Calculated properties

* YF3(010), ligand transfer F* + BCl3 → Cl* + BFCl2, which hands Cl to a top Y atom (originally bonded to 8 F), 1.66 nm² cell: r2SCAN+rVV10 (remark: not checked against measurements) adsorption energy of the unreacted molecule (negative = exothermic) -0.98 eV, net reaction energy including product desorption, relative to the separated reactants -0.49 eV, reaction energy before product desorption, relative to the separated reactants -0.84 eV, product desorption energy 0.35 eV
* (2×1) Si(100) with F on every dimer atom, one each, etch step F2(g) → F (on a further Si) + F (on the site's own Si and its neighbour Si), with the surface's Si-Si parted (the first reaction of F2 near the Si-O back bond of (*O)(*Si)(*SiF)SiF; O inserted in one of its back bonds), 1.18 nm² surface cell: HSE06-D3(BJ)//r2SCAN+rVV10 (remark: not checked against measurements) adsorption energy of the unreacted molecule (negative = exothermic) -0.05 eV, reaction energy relative to the separated reactants -6.56 eV
* hydroxylated α-quartz SiO2(0001) with 9.7 geminal silanols per nm², etch step (*O)SiF3 + HCl(g) → *OH + SiClF3(g) (HCl breaking the last Si-O back bond; once the site has reacted with 1 HF), 1.44 nm² surface cell: HSE06-D3(BJ)//r2SCAN+rVV10 (remark: not checked against measurements) adsorption energy of the unreacted molecule (negative = exothermic) -0.29 eV, net reaction energy including product desorption, relative to the separated reactants 0.25 eV, reaction energy before product desorption, relative to the separated reactants -0.15 eV, product desorption energy 0.40 eV
* clean Si(001)-(2×1) with a single subsurface Ge dopant atom just under the site, reaction PH3(g) → PH2* + H* (dissociative adsorption) at the two atoms of one dimer (bare Si and bare Si), 2.36 nm² surface cell: r2SCAN+rVV10 (remark: not checked against measurements) precursor-state adsorption energy before reaction (negative = bound) -1.32 eV, reaction energy from separated reactants to product -2.40 eV
* otherwise H-covered 4H-SiC(0001) with bilayer steps, reaction C2H4(g) → C2H4* (addition to dangling bonds; one C atom bonds to each site) at two neighbouring atoms of a step's edge (bare C and bare C), 2.62 nm² cell: HSE06-D3(BJ)//r2SCAN+rVV10 (remark: not checked against measurements) precursor-state adsorption energy before reaction (negative = bound) -0.31 eV, reaction energy from separated reactants to product -3.48 eV
* bare anatase TiO2(001), etch step CH3Cl(g) → CH3 (on 1 O) + Cl (on 1 Ti) (CH3Cl breaking its C-Cl bond), 1.28 nm² cell: r2SCAN+rVV10 (remark: not checked against measurements) adsorption energy of the unreacted molecule (negative = exothermic) -0.62 eV, reaction energy relative to the separated reactants -1.49 eV
* bare InP(110), etch step HBr(g) → Br (on 1 In) + H (on 1 P) (HBr splitting its H-Br bond, starting over In and P), 1.47 nm² cell: r2SCAN+rVV10 (remark: not checked against measurements) adsorption energy of the unreacted molecule (negative = exothermic) -0.43 eV, reaction energy relative to the separated reactants -1.60 eV, E(lowest product found) − E(separated reactants) for the same dissociation (product bonding may differ from the equation) -1.74 eV
* β-Si3N4(0001) with 6.0 × 10¹⁴ NH2/cm² and 6.0 × 10¹⁴ NH/cm², etch step (*N)2(*NH)SiH + H2O(g) → (*N)2SiH(OH)···*NH2 (H2O adding across the Si-N back bond (to *NH)), 1.50 nm² surface cell: HSE06-D3(BJ)//r2SCAN+rVV10 with a ωB97M-V cluster correction (remark: not checked against measurements) adsorption energy of the pre-reaction complex (negative if exothermic) -0.41 eV, product energy relative to the separated reactants 0.50 eV
* AlN(10-10), with one NH2 on each top Al and one H on each top N, reaction N-AlMe(OiPr)* + H → N-Al(OiPr)(CH2)* + H2 (hydrogen abstraction by a radical; following N-H* + AlMe2(OiPr) → N-AlMe(OiPr)* + CH4; the grafted Al is bonded to one N and one NH2 of the surface), 0.93 nm² cell: r2SCAN+rVV10 (remark: not checked against measurements) precursor-state adsorption energy before reaction (negative = bound) -0.29 eV, overall reaction energy, from separated reactants to separated products -0.32 eV, reaction energy ΔE, separated reactants → adsorbed products (before desorption) -0.37 eV, desorption energy of the gaseous product 0.05 eV
* (10-10)-oriented GaN with an otherwise clean surface and +3.0% in-plane biaxial strain, reaction NH3(g) + CH3* → NH2* + CH4(g) (exchange with a surface group; the molecule's H atom bonds to the surface group's C atom, and the rest of the molecule stays on the surface) at a surface Ga atom, with an H-terminated N neighbour, 1.40 nm² supercell: HSE06-D3(BJ)//r2SCAN+rVV10 (remark: not checked against measurements) precursor-state adsorption energy before reaction (negative = bound) -1.58 eV, overall reaction energy, from separated reactants to separated products 0.17 eV, reaction energy ΔE, separated reactants → adsorbed products (before desorption) -0.20 eV, desorption energy of the gaseous product 0.37 eV
* amorphous HfO2 with 6.7 F per nm², ligand transfer F* + SiHCl(CH3)2 → Cl* + SiHF(CH3)2, which hands Cl to a top Hf atom (originally bonded to 5 F and 1 O), 1.19 nm² cell: HSE06-D3(BJ)//r2SCAN+rVV10 (remark: not checked against measurements; one patch of a glass that a learned potential made; the surface is metastable, as it has a lower form) adsorption energy of the unreacted molecule (negative = exothermic) -1.18 eV, net reaction energy including product desorption, relative to the separated reactants -0.16 eV, reaction energy before product desorption, relative to the separated reactants -0.76 eV, product desorption energy 0.60 eV
* amorphous Ta2O5 with 4.7 OH per nm², reaction O-H* + AlEt3 → O-AlEt2* + C2H6 (first ligand exchange), 1.27 nm² cell: RPBE//r2SCAN+rVV10 (remark: not checked against measurements; one patch of a glass that a learned potential made) precursor-state adsorption energy before reaction (negative = bound) -0.09 eV, overall reaction energy, from separated reactants to separated products -2.32 eV, reaction energy at the most stable site found, from separated reactants to separated products -2.52 eV, reaction energy ΔE, separated reactants → adsorbed products (before desorption) -1.36 eV
* fluorinated α-Al2O3(0001), with 15.3 F per nm², ligand transfer F* + HCl → Cl* + HF, which hands Cl to a top Al atom (originally bonded to 3 O and 3 F), 1.37 nm² cell: RPBE//r2SCAN+rVV10 (remark: not checked against measurements) adsorption energy of the unreacted molecule (negative = exothermic) 0.05 eV, net reaction energy including product desorption, relative to the separated reactants 1.30 eV, reaction energy before product desorption, relative to the separated reactants 1.35 eV, product desorption energy -0.06 eV
* hydroxylated wurtzite ZnO(0001) with 5.6 bridging OH/nm², reaction O-H* + GaEt3 → O-GaEt2* + C2H6 (first ligand exchange), 1.08 nm² surface cell: rev-vdW-DF2//r2SCAN+rVV10 (remark: not checked against measurements; the polar slab has an unscreened field) precursor-state adsorption energy before reaction (negative = bound) -1.41 eV, overall reaction energy, from separated reactants to separated products -2.06 eV, reaction energy at the most stable site found, from separated reactants to separated products -2.16 eV, reaction energy ΔE, separated reactants → adsorbed products (before desorption) -2.25 eV, desorption energy of the gaseous product 0.19 eV
* bare amorphous InGaZnO4, reaction Ta(NMe2)5 → Ta(NMe2)4* + NMe2* (dissociative adsorption), 1.16 nm² surface cell: rev-vdW-DF2//r2SCAN+rVV10 (remark: not checked against measurements; one patch of a glass that a learned potential made) precursor-state adsorption energy before reaction (negative = bound) -2.43 eV
* Ge(001)-2x1:H, reaction SiH2Cl2(g) + H* → SiH2Cl* + HCl(g) (exchange with a surface group; the two bonds swap partners) at a surface Ge atom, 2.56 nm² surface cell: rev-vdW-DF2//r2SCAN+rVV10 (remark: not checked against measurements) precursor-state adsorption energy before reaction (negative = bound) -0.25 eV, overall reaction energy, from separated reactants to separated products 0.45 eV, reaction energy ΔE, separated reactants → adsorbed products (before desorption) 0.26 eV, desorption energy of the gaseous product 0.19 eV
* LaF3(0001), ligand transfer F* + SiCl4 → Cl* + SiFCl3, which hands Cl to a top La atom (originally bonded to 9 F; already with 2 Cl in place of as many F), 1.33 nm² cell: ωB97M-V//r2SCAN+rVV10 (remark: not checked against measurements) adsorption energy of the unreacted molecule (negative = exothermic) -0.68 eV
* (111)A-oriented GaAs with a clean 2×2 surface, reaction SiH4(g) → SiH3* + H* (dissociative adsorption; SiH3 goes to the As atom and H to the Ga atom) at two bonded surface atoms (bare Ga and bare As), 1.66 nm² surface cell: rev-vdW-DF2//r2SCAN+rVV10 (remark: not checked against measurements) precursor-state adsorption energy before reaction (negative = bound) -0.19 eV, reaction energy from separated reactants to product 0.24 eV
* α-AlF3(01-12) at the hexacoordinated surface site, ligand transfer F* + TiCl4 → Cl* + TiFCl3, which hands Cl to a top Al atom (originally bonded to 6 F), 1.92 nm² surface cell: r2SCAN+rVV10 (remark: not checked against measurements) adsorption energy of the unreacted molecule (negative = exothermic) -1.62 eV, net reaction energy including product desorption, relative to the separated reactants 0.14 eV, reaction energy before product desorption, relative to the separated reactants -1.02 eV, product desorption energy 1.16 eV
* clean Ge(001)-(2×1) surface, reaction SiH2Cl2(g) → SiHCl2* + H* (dissociative adsorption; SiHCl2 goes to the P atom and H to the Ge atom) at the two atoms of one dimer (bare Ge and bare P), 2.56 nm² surface cell: rev-vdW-DF2//r2SCAN+rVV10 (remark: not checked against measurements) precursor-state adsorption energy before reaction (negative = bound) -0.44 eV, reaction energy from separated reactants to product -1.30 eV
* H-terminated Si(001)-(2×1) apart from the reaction site, with one Sn atom in the nearest equivalent top-layer site not bonded to the reaction site, reaction Ge2H6(g) → GeH3* + GeH3* (dissociative adsorption) at the two atoms of one dimer (bare Si and bare Si), 2.36 nm² surface cell: r2SCAN+rVV10 (remark: not checked against measurements) precursor-state adsorption energy before reaction (negative = bound) -0.51 eV, reaction energy from separated reactants to product -2.67 eV
* clean bixbyite In2O3(111) surface, etch step CHF3(g) → CHF2 (on 1 O) + F (on 2 In) (CHF3 breaking its C-F bond), 1.78 nm² surface cell: rev-vdW-DF2//r2SCAN+rVV10 (remark: not checked against measurements) adsorption energy of the pre-reaction complex (negative if exothermic) -0.46 eV, product energy relative to the separated reactants -1.93 eV